Formula	Space group	Case	Functional	Remark	Result
NbPt3S3Se5	P3m1, No. 156	+0.75% uniaxial strain along [0001]	GFN1-xTB (tight binding)	doubtful: this method may have relaxed the cell to another structure than the given one	volume per atom 16.8 Å³/atom
CaGa4O7	C2/c, No. 15	+1% uniaxial strain along [010]	HSE	-	calculated VBM–CBM gap 4.40 eV
titanium monosilicide	P213, No. 198	-	MACE-MPA-0 (machine-learned potential)	-	volume per atom 15.3 Å³/atom
MgCdHgS3	C222, No. 21	-	GGA-PBEsol	-	E_form -0.73 eV/atom
C6H8S4	P1, No. 1	at 4 GPa	HSE06+BSE	-	binding energy of the lowest Q = 0 exciton 1.678 eV; lowest bright exciton energy 2.416 eV
PuPd3C	Pm-3m, No. 221	-	MS-PBEl	-	volume per atom 15.7 Å³/atom
Y3Ni4Si4	Immm	-	r²SCAN	-	E_form -0.80 eV/atom
Hf3SSe3Te2	Cm, No. 8	-0.8% biaxial strain in the (100) plane	r2SCAN+D3(BJ)	-	volume per atom 26.5 Å³/atom
Fe2Pt2PdMn2Ni	C2/m	-	GGA-PBEsol	-	E_form -0.08 eV/atom
CaYSe2	Fd-3m, No. 227	-	PET-OMat-S (machine-learned potential)	-	volume per atom 25.0 Å³/atom
Pd5Ag	C2/m, No. 12	-	r²SCAN	-	unit-cell edge length a 4.838 Å; b 8.335 Å; length of lattice vector c 4.844 Å; calculated density 11.59 g/cc; mean nearest-neighbour distance 2.764 Å; lattice parameter β (conventional cell) 110.1 °
HfFe2Pd9	P4/mmm, No. 123	-	PBEsol+DMFT	-	largest long-lived d-shell local moment in the paramagnetic state 3.013 μB; max. instantaneous d moment 3.121 μB
Y6Co4AgAu	I4/mmm, No. 139	-	GGA-PBEsol	-	E_form -0.27 eV/atom
Sc5GaN6	C2/m, No. 12	+3% biaxial strain in the (001) plane	MS1	doubtful	electron band mass 0.34 m_e
CaCrCoC2	I-4m2, No. 119	spins parallel	HSE	doubtful	net magnetization 0.25 μ_B/atom
Sr2AgO2I	R-3m, No. 166	-	SevenNet-l3i5+D3(BJ) (machine-learned potential)	-	C44 12.01 GPa; Poisson's ratio (Voigt–Reuss–Hill average) 0.354; longitudinal wave velocity of the polycrystalline aggregate 3.875 km/s; polycrystalline shear wave velocity 1.843 km/s; elastic Debye temperature θD 212.2 K
PdNb2Se6	C2/m	+1.5% biaxial strain in the (100) plane	r2SCAN+D3(BJ)	-	first-shell Nb bond distance (max.) 2.639 Å; strain perpendicular to the (100) plane -1.302 %
RaSrSTe	R3m, No. 160	-	GGA-PBEsol	-	volume per atom 35.3 Å³/atom
CdHgZn2S4	Aem2, No. 39	-	GGA-PBEsol	-	E_form -0.60 eV/atom
HfPt3	Pm-3m, No. 221	on the lattice of CrPt3	HSE	-	calculated VBM–CBM gap 0.00 eV
HfNb9	P4/mmm, No. 123	-	GGA-PBEsol	-	volume per atom 17.8 Å³/atom
Co5Al4Ge	P4/mmm, No. 123	-	PET-OMat-S (machine-learned potential)	-	bulk modulus 170 GPa
TiAu4	I4/m	-	GGA-PBEsol	-	E_form -0.33 eV/atom
Au4SnGeSb2	Cmmm	-	r2SCAN+SOC	-	N(E) within ~0.4 eV of EF 0.411 states/eV per atom
MgVF6	P4/mmm, No. 123	P4/mmm order with 33% unlike pairs	DFT-LDA	-	N(E) within ~0.4 eV of EF 0.453 states/eV per atom; spin polarization near the Fermi level 68.24 %; maximum site-projected spin moment 1.049 μB
Mo4S2Te3Se3	Pm, No. 6	-	r2SCAN+rVV10	-	polycrystalline shear modulus in the Voigt-Reuss-Hill approximation 34.11 GPa; polycrystalline Young's modulus (Hill) 82.70 GPa; Poisson's ratio (Voigt–Reuss–Hill average) 0.212
NbRhPtPd	P4mm	-	r2SCAN+rVV10	-	N(E) within ~0.4 eV of EF 0.829 states/eV per atom
indium niobate	C2/c, No. 15	-	AM05	-	calculated Eg^dir 2.375 eV
KCs3I4	Cmmm	on the lattice of KTl3I4	CAM-B3LYP	-	calculated VBM–CBM gap 7.62 eV
C24H20ClNO2Se2	P-1, No. 2	-	rVV10	-	bulk modulus 9 GPa
Sr3SnS4	Pm-3m	-	GGA-PBEsol	-	bulk modulus 55 GPa
carbon diselenide	R-3c, No. 167	-	r2SCAN+D3(BJ)	-	E_form 0.67 eV/atom